Simulation summary

Crystal; Space group; System; measured; Functional; Calculated band gap [eV]
TiNi4Al5; P4/mmm; -1% biaxial strain in the (001) plane; -; HSE06; 0.0
TaSn2Pt2Se10; P-3m1; -0.8% uniaxial strain along [1-100]; -; rVV10; 0.0
LiCd2GaS4; I-4; under biaxial strain of +1.5% in the (001) plane; -; HSEsol; 2.8
monoclinic WO3; P21/c; +3% shear strain between [010] and [001]; unstrained WO3 (P21/c): band gap = 2.7 eV; HSE06; 2.9
NaBaLaBr6; P3; -; -; TASK; 4.0
CaK2Se2; P-3m1; -; -; vdW-DF3-opt1; 2.0
LiAg2PCl6; R3; under biaxial strain of -3% in the (0001) plane; -; r2SCAN+D3(BJ); 3.3
Ti4NiRh; P4/mmm; under biaxial strain of -3% in the (001) plane; -; PBEsol; 0.0